Calculated properties

When cyclo[CH$_2$CH$_2$CH$_2$CH$_2$CHCH](ads) → cyclo[CH$_2$CH$_2$CH$_2$CHCHCH](ads) + H(ads) over Al-terminated RuAl (100) is calculated with harmonic transition-state theory on r2SCAN+rVV10//rev-vdW-DF2 (remark: the same calculation in rev-vdW-DF2 missed its lab check on barriers), the log10 of the forward rate constant in s⁻¹ (200 °C) is 5.3, the log10 of the forward rate constant in s⁻¹ (300 °C) is 6.7, the log10 of the forward rate constant in s⁻¹ (400 °C) is 7.7, the log10 of the backward rate constant in s⁻¹ (300 °C, per site at unit coverages) is 5.0 and the log10 of the reaction probability per collision from the gas (300 °C) is -4.9.
When loss of one Br atom from adsorbed SiBr$_3$Cl to the surface, forming SiBr$_2$Cl* and Br*, on Si-terminated TaSi$_2$(10-12) is calculated with harmonic transition-state theory on r2SCAN+rVV10//rev-vdW-DF2 (remark: the same calculation in rev-vdW-DF2 missed its lab check on barriers), the log10 of the forward rate constant in s⁻¹ (200 °C) is 8.2, the log10 of the forward rate constant in s⁻¹ (300 °C) is 9.0, the log10 of the forward rate constant in s⁻¹ (400 °C) is 9.5, the log10 of the backward rate constant in s⁻¹ (300 °C, per site at unit coverages) is -2.8 and the log10 of the reaction probability per collision from the gas (300 °C) is -3.9.
When the reaction CCHCHCHC* → CHCHCHC* + C* on Ru(0001) precovered with 9.8 O per nm² (1.02 nm² cell) is calculated with harmonic transition-state theory on rev-vdW-DF2 (remark: this method missed its lab check on clean surfaces' barriers; the barrier may be too low, as DFT didn't follow the whole path), the log10 of the forward rate constant in s⁻¹ (200 °C) is -15.4, the log10 of the forward rate constant in s⁻¹ (300 °C) is -10.5, the log10 of the forward rate constant in s⁻¹ (400 °C) is -7.1 and the log10 of the backward rate constant in s⁻¹ (300 °C, per site at unit coverages) is 3.2.
We ran harmonic transition-state theory on RPBE//rev-vdW-DF2 on the reaction MoBr4* + Si* → MoBr3* + SiBr* on Mo/Si-terminated tetragonal MoSi2(110) and found that its log10 of the forward rate constant in s⁻¹ (200 °C, per site at unit coverages) is 2.4, its log10 of the forward rate constant in s⁻¹ (300 °C, per site at unit coverages) is 4.3, its log10 of the forward rate constant in s⁻¹ (400 °C, per site at unit coverages) is 5.6 and its log10 of the backward rate constant in s⁻¹ (300 °C, per site at unit coverages) is 9.0.
When the reaction Ru(chd)(CO)3* → Ru(chd)(CO)2* + CO* on Ru/Si-terminated CsCl-type RuSi(110) (chd: 1,3-cyclohexadiene) is calculated with harmonic transition-state theory on RPBE//rev-vdW-DF2 (remark: DFT didn't follow the whole path; the saddle is mainly another motion than the bond's breaking; the reactant is unbound in this method, so this means little), the log10 of the forward rate constant in s⁻¹ (200 °C) is 5.6, the log10 of the forward rate constant in s⁻¹ (300 °C) is 6.7 and the log10 of the forward rate constant in s⁻¹ (400 °C) is 7.4.
We ran harmonic transition-state theory on RPBE//rev-vdW-DF2 on the reaction SiCl3N(CH3)2* → SiCl2N(CH3)2* + Cl* on Si-terminated C49-TiSi2(021) (axes a < c < b) (remark: the reactant is unbound in this method, so this means little) and found that its log10 of the forward rate constant in s⁻¹ (200 °C) is -0.1, its log10 of the forward rate constant in s⁻¹ (300 °C) is 1.9 and its log10 of the forward rate constant in s⁻¹ (400 °C) is 3.4.
We ran harmonic transition-state theory on RPBE//rev-vdW-DF2 on NH$_2$(a) → NH(a) + H(a) on the Ir(211) facet and found that its log10 of the forward rate constant in s⁻¹ (200 °C) is -0.8, its log10 of the forward rate constant in s⁻¹ (300 °C) is 1.6, its log10 of the forward rate constant in s⁻¹ (400 °C) is 3.4 and its log10 of the backward rate constant in s⁻¹ (300 °C, per site at unit coverages) is 1.2.
We ran harmonic transition-state theory on r2SCAN+rVV10//rev-vdW-DF2 on loss of one F atom from adsorbed AlFI$_2$ to the surface, forming AlI$_2$* and F*, on Al-terminated Al$_3$Ti(110) (remark: the same calculation in rev-vdW-DF2 missed its lab check on barriers) and found that its log10 of the forward rate constant in s⁻¹ (200 °C) is 6.5, its log10 of the forward rate constant in s⁻¹ (300 °C) is 7.7, its log10 of the forward rate constant in s⁻¹ (400 °C) is 8.5, its log10 of the backward rate constant in s⁻¹ (300 °C, per site at unit coverages) is 10.8 and its log10 of the reaction probability per collision from the gas (300 °C) is 0.0.
We ran harmonic transition-state theory on RPBE//rev-vdW-DF2 on SiH$_2$Br$_2$(a) → SiHBr$_2$(a) + H(a) on the Mo(111) facet (remark: it probably has a faster way to split; the saddle is mainly another motion than the bond's breaking; further bonds break past the saddle) and found that its log10 of the forward rate constant in s⁻¹ (200 °C) is 12.4, its log10 of the forward rate constant in s⁻¹ (300 °C) is 12.4, its log10 of the forward rate constant in s⁻¹ (400 °C) is 12.5, its log10 of the backward rate constant in s⁻¹ (300 °C, per site at unit coverages) is -7.1 and its log10 of the reaction probability per collision from the gas (300 °C) is -4.5.
We ran harmonic transition-state theory on optB88-vdW//rev-vdW-DF2 on Ta(CH$_3$)$_3$Cl$_2$* → Ta(CH$_3$)$_2$Cl$_2$* + CH$_3$* on the N-terminated ε-TaN(10-11) surface (remark: the same calculation in rev-vdW-DF2 missed its lab check on barriers; it probably has a faster way to split; further bonds break past the saddle) and found that its log10 of the forward rate constant in s⁻¹ (200 °C) is 12.9, its log10 of the forward rate constant in s⁻¹ (300 °C) is 12.9, its log10 of the forward rate constant in s⁻¹ (400 °C) is 12.9, its log10 of the backward rate constant in s⁻¹ (300 °C, per site at unit coverages) is 2.9 and its log10 of the reaction probability per collision from the gas (300 °C) is 0.0.
When SiCl* → Cl* + Si* on Ni-terminated δ-Ni$_2$Si(100) (b < a < c setting) is calculated with harmonic transition-state theory on r2SCAN+rVV10//rev-vdW-DF2 (remark: the same calculation in rev-vdW-DF2 missed its lab check on barriers; the saddle is mainly another motion than the bond's breaking), the log10 of the forward rate constant in s⁻¹ (200 °C) is 9.0, the log10 of the forward rate constant in s⁻¹ (300 °C) is 9.6 and the log10 of the forward rate constant in s⁻¹ (400 °C) is 10.0.
When the elementary step Al(C2H5)2* + RhCl(PF3)2* → Al(C2H5)2Cl* + Rh(PF3)2* on Al/Rh-terminated RhAl(110) is calculated with harmonic transition-state theory on r2SCAN+rVV10//rev-vdW-DF2 (remark: the same calculation in rev-vdW-DF2 missed its lab check on barriers; only an estimate, as no saddle converged), the log10 of the forward rate constant in s⁻¹ (200 °C, per site at unit coverages) is 7.0, the log10 of the forward rate constant in s⁻¹ (300 °C, per site at unit coverages) is 8.0, the log10 of the forward rate constant in s⁻¹ (400 °C, per site at unit coverages) is 8.7 and the log10 of the backward rate constant in s⁻¹ (300 °C, per site at unit coverages) is 0.9.
When the reaction Rh(EtCp)(chd)* + O* → Rh(cyclo[CH2CHCHCHCHCH])(EtCp)* + OH* on Rh(111) (chd: 1,3-cyclohexadiene) is calculated with harmonic transition-state theory on rev-vdW-DF2 (remark: this method missed its lab check on barriers), the log10 of the forward rate constant in s⁻¹ (200 °C, per site at unit coverages) is 2.1, the log10 of the forward rate constant in s⁻¹ (300 °C, per site at unit coverages) is 4.0, the log10 of the forward rate constant in s⁻¹ (400 °C, per site at unit coverages) is 5.3 and the log10 of the backward rate constant in s⁻¹ (300 °C, per site at unit coverages) is -13.3.
We ran harmonic transition-state theory on r2SCAN+rVV10//rev-vdW-DF2 on the reaction Ir(cod)* → Ir(cyclo[CCH2CH2CHCHCH2CH2CH])* + H* on Si-terminated IrSi(011) (axes b < a < c) (cod: 1,5-cyclooctadiene) (remark: the same calculation in rev-vdW-DF2 missed its lab check on barriers) and found that its log10 of the forward rate constant in s⁻¹ (200 °C) is -0.4, its log10 of the forward rate constant in s⁻¹ (300 °C) is 1.9, its log10 of the forward rate constant in s⁻¹ (400 °C) is 3.5 and its log10 of the backward rate constant in s⁻¹ (300 °C, per site at unit coverages) is 1.8.
When CH$_3$CHCH_ad → CH$_3$CCH_ad + H_ad on RhSi(011) (MnP-type, Si-terminated, axes b < a < c) is calculated with harmonic transition-state theory on r2SCAN+rVV10//rev-vdW-DF2 (remark: the same calculation in rev-vdW-DF2 missed its lab check on barriers), the log10 of the forward rate constant in s⁻¹ (200 °C) is 2.5, the log10 of the forward rate constant in s⁻¹ (300 °C) is 4.2, the log10 of the forward rate constant in s⁻¹ (400 °C) is 5.4 and the log10 of the backward rate constant in s⁻¹ (300 °C, per site at unit coverages) is 4.9.
When the reaction CH3CHO* → CH2CHO* + H* on Cu(111) is calculated with harmonic transition-state theory on RPBE//rev-vdW-DF2 (remark: the reactant is unbound in this method, so this means little), the log10 of the forward rate constant in s⁻¹ (200 °C) is -2.5, the log10 of the forward rate constant in s⁻¹ (300 °C) is -0.1 and the log10 of the forward rate constant in s⁻¹ (400 °C) is 1.7.
We ran harmonic transition-state theory on RPBE//rev-vdW-DF2 on CH$_3$CH$_2$CH$_3$(a) → CH$_3$CH$_2$CH$_2$(a) + H(a) on the W(110) facet (remark: the reactant is unbound in this method, so this means little) and found that its log10 of the forward rate constant in s⁻¹ (200 °C) is 3.9, its log10 of the forward rate constant in s⁻¹ (300 °C) is 5.3 and its log10 of the forward rate constant in s⁻¹ (400 °C) is 6.4.
When CoCl$_2$_ads + Al_ads → AlCl_ads + CoCl_ads on (Al,Co)-terminated CoAl(110) is calculated with harmonic transition-state theory on RPBE//rev-vdW-DF2 (remark: the saddle is only one stage's, and another may be higher; a lower minimum lies just before the saddle; DFT didn't follow the whole path), the log10 of the forward rate constant in s⁻¹ (200 °C, per site at unit coverages) is 13.0, the log10 of the forward rate constant in s⁻¹ (300 °C, per site at unit coverages) is 13.1 and the log10 of the forward rate constant in s⁻¹ (400 °C, per site at unit coverages) is 13.1.
We ran harmonic transition-state theory on RPBE//rev-vdW-DF2 on splitting of Ni(PF$_3$)$_3$* into Ni(PF$_3$)$_2$* + PF$_3$* on the mixed aluminum/nickel-terminated NiAl(110) surface (remark: an earlier saddle may be higher) and found that its log10 of the forward rate constant in s⁻¹ (200 °C) is 10.1, its log10 of the forward rate constant in s⁻¹ (300 °C) is 10.5, its log10 of the forward rate constant in s⁻¹ (400 °C) is 10.8 and its log10 of the backward rate constant in s⁻¹ (300 °C, per site at unit coverages) is 7.0.
When the reaction Sc(Me-amd)2* → Sc(CH3NC(CH3)NCH2)(Me-amd)* + H* on Al/Sc-terminated Al3Sc(111) (Me-amd: N,N'-dimethylacetamidinate) is calculated with harmonic transition-state theory on optB88-vdW//rev-vdW-DF2 (remark: the same calculation in rev-vdW-DF2 missed its lab check on barriers), the log10 of the forward rate constant in s⁻¹ (200 °C) is 4.4, the log10 of the forward rate constant in s⁻¹ (300 °C) is 5.9, the log10 of the forward rate constant in s⁻¹ (400 °C) is 6.9 and the log10 of the backward rate constant in s⁻¹ (300 °C, per site at unit coverages) is 5.3.
When Al(CH$_3$)$_2$ClF(ads) → Al(CH$_3$)$_2$Cl(ads) + F(ads) on Al-terminated γ-TiAl(110) is calculated with harmonic transition-state theory on r2SCAN+rVV10//rev-vdW-DF2 (remark: the same calculation in rev-vdW-DF2 missed its lab check on barriers; the slab's lower magnetic state isn't used), the log10 of the forward rate constant in s⁻¹ (200 °C) is -0.5, the log10 of the forward rate constant in s⁻¹ (300 °C) is 1.9, the log10 of the forward rate constant in s⁻¹ (400 °C) is 3.7 and the log10 of the backward rate constant in s⁻¹ (300 °C, per site at unit coverages) is 5.7.
We ran harmonic transition-state theory on optB88-vdW//rev-vdW-DF2 on the reaction CH2NC(CH2)N* → CH2CN* + CH2N* on Si-terminated NiSi2(111) (remark: the same calculation in rev-vdW-DF2 missed its lab check on barriers) and found that its log10 of the forward rate constant in s⁻¹ (200 °C) is 8.0, its log10 of the forward rate constant in s⁻¹ (300 °C) is 9.1, its log10 of the forward rate constant in s⁻¹ (400 °C) is 9.9 and its log10 of the backward rate constant in s⁻¹ (300 °C, per site at unit coverages) is 9.1.
We ran harmonic transition-state theory on r2SCAN+rVV10//rev-vdW-DF2 on Ti(NH$_3$)Cl$_2$(ads) → Ti(NH$_3$)Cl(ads) + Cl(ads) on TiN(100) with mixed N/Ti termination (remark: the same calculation in rev-vdW-DF2 missed its lab check on barriers) and found that its log10 of the forward rate constant in s⁻¹ (200 °C) is 1.7, its log10 of the forward rate constant in s⁻¹ (300 °C) is 3.7 and its log10 of the forward rate constant in s⁻¹ (400 °C) is 5.0.
When the reaction Ta(CH3)2Cl2* → Ta(CH3)2Cl* + Cl* on Al-terminated Al3Ta(110) is calculated with harmonic transition-state theory on r2SCAN+rVV10//rev-vdW-DF2 (remark: the same calculation in rev-vdW-DF2 missed its lab check on barriers), the log10 of the forward rate constant in s⁻¹ (200 °C) is 6.8, the log10 of the forward rate constant in s⁻¹ (300 °C) is 7.9, the log10 of the forward rate constant in s⁻¹ (400 °C) is 8.6 and the log10 of the backward rate constant in s⁻¹ (300 °C, per site at unit coverages) is 9.8.